(100) ZnHgMg2Se4 surface (space group I-42m, No. 121), 14.8 Å film by HSEsol -> conduction band minimum below the vacuum level 4.03 eV
(010) Ag2S3 surface (space group Fdd2, No. 43), 12.3 Å film by vdW-DF2 -> conduction band minimum below the vacuum level 4.65 eV
Y2ScAlO6 (space group R-3), (11-20) surface, 5.5 Å film by HSE03 -> conduction band minimum below the vacuum level 2.08 eV
YLuO3 (space group R-3), (0001) surface, 9.9 Å film by HSE06 hybrid DFT -> conduction band minimum below the vacuum level 0.90 eV
(110) ZnCsBr3 surface (space group C2/m, No. 12), 7.7 Å film by HSE12s -> conduction band minimum below the vacuum level 2.16 eV
calcium tin oxide, (110)-oriented film, about 12 Å thick (on the ordered crystal's own axes), with Sr for the outermost Ca by PBEsol+D3(BJ) (remark: doubtful: the cells may differ in a second way, such as a distortion that only some of them made, so their differences needn't come from the stated change) -> conduction band minimum below the vacuum level 3.12 eV
(100) Hg3SnSe4 surface (space group I-42m, No. 121), 12.5 Å film by r2SCAN meta-GGA -> conduction band minimum below the vacuum level 4.32 eV
MgSb2F8 (space group C2/m, No. 12), isolated sheet, 2 layers by N12-SX -> conduction band minimum below the vacuum level 1.01 eV